Simulation summary

| compound | symmetry | system | functional | result |
|---|---|---|---|---|
| Zr3MoN4 | Cmmm | +1.5% uniaxial strain along [010], other dimensions held | PET-OMAD-S (machine-learned potential) | strain energy 4.248 meV per atom; axial stress under uniaxial loading (tensile positive) 7.699 GPa |
| tetragonal FeBiO2S | P4mm | uniaxial [110] strain of +4.5%, laterally clamped | GGA-PBE | mean nearest-neighbour (NN) spacing 2.157 angstrom; shortest Bi–neighbor distance in the first coordination shell 2.378 angstrom; longest Bi–X distance (X = first-shell neighbor) 2.379 angstrom |
| Si4C | C2/m | - | TPSS | density of states within about 0.2 eV of the Fermi energy 0.079 states/eV per atom |
| cubic tin arsenide (Sn3As2) | Pn-3m | under 1.5 GPa | r²SCAN | calculated electronic band gap 0.00 eV |
| orthorhombic Ni2Dy2SiGe2 | Cmcm | - | GGA-PBE | a-axis length 4.082 angstrom; unit cell dimension b 17.74 angstrom; lattice parameter c 6.663 angstrom |
| hexagonal Rb3Cl2Br | P-6m2 | +2.4% uniaxial deformation along [0001] | GGA-PBE | calculated minimum vertical band gap 4.119 eV |
| tetragonal lead titanium manganese oxide (Pb2TiMnO6) | P4/mmm | -0.8% uniaxial deformation along [110] | LDA | mean atomic volume 11.3 Å^3/atom |
| tetragonal cadmium tin copper oxide (Cd3Sn2CuO6) | P4mm | - | rVV10 | mean atomic volume 16.0 Å^3/atom |
| BiAlSb2Te6 | R3m | - | r²SCAN+D3(BJ) | mean atomic volume 31.8 Å^3/atom |
| rhombohedral scandium titanium bismuth oxide (Sc2TiBiO6) | R3 | +0.8% (11-20) biaxial strain | MACE-MPA-0 (machine-learned potential) | mean atomic volume 12.8 Å^3/atom |
| Li2TaNbO6 | R3 | +1.6% uniaxial strain along [11-20] | GGA-PBEsol | calculated minimum vertical band gap 3.456 eV |
| monoclinic NbLiO2S | Cc | +0.75% (001) biaxial strain | GGA-PBEsol | strain energy 0.543 meV per atom; mean in-plane stress (negative in compression) 1.076 GPa |